{"formula": "HfZrO4", "sg": "Pc", "case": "F on O's site next to Sc on Hf's site, polar orthorhombic phase, Hf and Zr in alternate (001) planes, charge -1, spin 1/2, on the O site with 2 Hf and 1 Zr at a mean 2.11 Å, about C1 symmetry, nucleus: Zr with 7 O at 2.02 to 2.30 Å, 3.52 Å from the atom with the most spin", "xc": "PBEsol on HSE06 geometries", "atomic spin population (Voronoi partitioning) [electrons]": 0.007}
{"formula": "4H-SiC", "case": "sulfur–nitrogen complex (S_{C}–N_{C}), 4H polytype, charge 0, spin 1/2, on the hexagonal site of C and the quasi-cubic site of C, about Cs symmetry, nucleus: Si with 4 C at 1.88 to 1.90 Å, 2.75 Å from the atom with the most spin", "xc": "DD-PBE0 on HSE06 geometries", "remark": "probably depends on the cell's size", "atomic spin population (Voronoi partitioning) [electrons]": 0.058}